Computed values

r2SCAN meta-GGA run on Ga4As3Sb [Pmm2], Se substituting for As (site 1 of 2), 1 in 12 (remark: doubtful) finished: substitutional energy = 0.55 eV
r2SCAN meta-GGA run on HfZrNb2N4 [P3m1] finished: cell parameter a = 3.063 Å, c-axis lattice parameter = 11.04 Å, calculated density = 9.467 g/cm³, average nearest-neighbour interatomic distance = 2.220 Å, min. internuclear distance = 2.205 Å
r2SCAN meta-GGA run on AgAlO4Zn2 [No. 121], Pb_{Al} center, on 1 of 4 sublattice sites (remark: doubtful: the moment doesn't fit the electron count, so bands are partly filled on this k-mesh) finished: computed max. energy gap near EF = 0.615 eV, computed gap between the highest occupied and lowest unoccupied levels = 0.000 eV
SOGGA run on AlB5N6 [No. 5], Ge_{B} center (site 2 of 3), on 1 of 20 sublattice sites (remark: doubtful: it includes the strain energy of another functional's geometry) finished: substitutional energy = 5.44 eV
r2SCAN meta-GGA run on Cs2BeO2 [C2/m], neutral H interstitial, 30-atom cell finished: total magnetic moment per cell = 0.926 μB, maximum local spin moment = 0.044 μB
r2SCAN meta-GGA run on Ga5InSb6 [No. 115], Cd_{Ga} center (site 3 of 3), on 1 of 10 sublattice sites finished: cell parameter a = 4.388 Å, c-axis lattice parameter = 18.84 Å, average bond length at the dopant site (4 nearest neighbors) = 2.775 Å, ΔV_atom/V_atom = 1.285 %
optPBE-vdW run on GaPt12Y3 [No. 123], v_{Pt}^0 center (site 4 of 5), 32-site supercell, all Δμ = 0 relative to the elemental phases (remark: doubtful: it includes the strain energy of another functional's geometry) finished: formation energy = 1.25 eV
r2SCAN meta-GGA run on Au2Ni [No. 139], (110) surface plane, t_film = 10.0 Å finished: work function = 5.22 eV
rev-vdW-DF2 run on Ta6TiW5 [No. 71], Ti_{Ta}^0 center (next to 1 Ti and 7 W), 24-site supercell, all Δμ = 0 relative to the elemental phases (remark: doubtful: it includes the strain energy of another functional's geometry) finished: formation energy = 0.31 eV
r2SCAN+SOC run on YGa4Al [Pmma] finished: mean density of states in a window of roughly ±0.4 eV centred on EF = 0.332 states/eV per atom
AM05+U run on F5MnSc [No. 15], Cu_{i}^0 center, supercell size: 28 atoms finished: total magnetic moment per cell = 19 μB, maximum local spin moment = 4.722 μB
DFT (PBEsol) run on CdHg2STe2 [Cmc21] finished: lowest zone-center optical phonon frequency (negative if imaginary) = 20.94 cm⁻¹
r2SCAN meta-GGA run on AgGa3La2Pd3Pt [No. 8] (remark: doubtful: it includes the strain energy of another functional's geometry) finished: energy of mixing ΔE_mix (reference states: La2Pd4AgGa3 and La2Pt4AgGa3, both in space group P-4m2) = -4.247 meV/atom
r2SCAN meta-GGA run on TiWSi [Pnma], neutral Si-on-W antisite, 24-atom cell, from the pure elements finished: formation energy = 1.21 eV
DFT (PBEsol) run on O4OsRb2 [No. 121], (101) surface plane, t_film = 15.2 Å finished: computed band-gap energy = 1.18 eV
vdW-DF run on Mo2Ta3W [No. 123], (101) surface plane, t_film = 9.1 Å finished: work function = 3.33 eV